Simulation summary

Cl2PRh, 2D sheet by HSE06 (remark: doubtful) → electron affinity χ 4.6 eV
CdIn4SSb4 (No. 160), (11-20) facet, 9.1 Å thick film by PBEsol → electron affinity χ 3.9 eV
SeTe3W2 (No. 10), 2D sheet, thickness of 2 layers by HSE06 → electron affinity χ 3.4 eV
CuGePS (No. 160), (11-20) facet, 5.6 Å thick film by HISS (remark: doubtful) → electron affinity χ 5.5 eV
In3ScSe6Y2 (No. 12), (010) facet, 18.0 Å thick film by r2SCAN → electron affinity χ 3.0 eV
ClTl (No. 225), (110) facet, 11.2 Å thick film by TM → electron affinity χ 3.2 eV
Sn3S4Se2 (C2/m), sheet, 1 layer by rev-vdW-DF2 → electron affinity χ 5.4 eV
FrLuS2, (11-20) film, about 8 Å thick (on the ordered crystal's own axes) by HSE06 → electron affinity χ 1.6 eV
MoN4Sc3 (No. 13), (010) facet, 12.4 Å thick film by r²SCAN+SOC → electron affinity χ 2.0 eV
In5PAsSb3 (Imm2), (010) surface, 4.5 Å film by optPBE-vdW → electron affinity χ 4.2 eV
Pb3S2Se (P21/m), (010) surface, 12.0 Å film by r²SCAN+rVV10 → electron affinity χ 3.1 eV
Cd3S2Se3Zn2 (No. 160), (11-20) facet, 8.2 Å thick film by PBEsol+D3(BJ) → electron affinity χ 4.1 eV
Al2InSb3 (No. 9), (010) facet, 20.0 Å thick film by HISS+SOC → electron affinity χ 3.9 eV
SiP (R-3m), sheet, 3 layers by HISS → electron affinity χ 4.0 eV
Rb2KOCl (Cmcm), (110) surface, 3.9 Å film by r2SCAN → electron affinity χ 0.8 eV
SrCaSn (F-43m), (110) surface, 10.9 Å film by WC → electron affinity χ 2.8 eV
LiRbSe (No. 129), (100) facet, 16.0 Å thick film by SCAN → electron affinity χ 1.4 eV
MgMoO6Te (No. 18), 2D sheet, thickness of 2 layers by r2SCAN → electron affinity χ 4.8 eV
K6O2Se (No. 162), (11-20) facet, 6.9 Å thick film by HSE06 → electron affinity χ 1.0 eV
AlSbTe3 (No. 11), (010) facet, 4.0 Å thick film by r2SCAN → electron affinity χ 3.8 eV
CdSeTe4Zn4 (No. 44), (100) facet, 6.4 Å thick film by BEEF-vdW → electron affinity χ 3.9 eV
ClO2SbSr (No. 63), (100) facet, 11.3 Å thick film by PBEsol → electron affinity χ 4.2 eV
CoO8Cl2 (R-3), sheet, 1 layer by rVV10 → electron affinity χ 6.5 eV
As2O3, Ge substituting for As (site 2 of 2) in a sheet, 1 in 8 by HLE17 (remark: doubtful) → electron affinity χ 5.6 eV
Cd2OSe (No. 122), (110) facet, 3.9 Å thick film by PBEsol → electron affinity χ 4.1 eV
scheelite-type CaMoO4 (No. 88), (001) facet, 11.3 Å thick film by HSE06@PBE → electron affinity χ 3.4 eV
O6Rh2W (No. 136), (001) facet, 18.0 Å thick film by HSE06 (remark: doubtful: this k-mesh is coarse for a metal) → electron affinity χ 3.7 eV
HfMoO4 (No. 141), (110) facet, 3.5 Å thick film by r2SCAN → electron affinity χ 2.8 eV
Ba2HfOS3 (No. 71), (010) facet, 10.0 Å thick film by r2SCAN → electron affinity χ 2.4 eV
AlLuO3 perovskite, (001) facet, 7.6 Å thick film by r2SCAN → electron affinity χ 2.5 eV
BrClO2Sc2 (No. 25), 2D sheet, thickness of 3 layers by HISS (remark: doubtful) → electron affinity χ 3.3 eV
Ge3O8Sn5 (No. 25), 2D sheet, thickness 1 layer by LDA → electron affinity χ 3.5 eV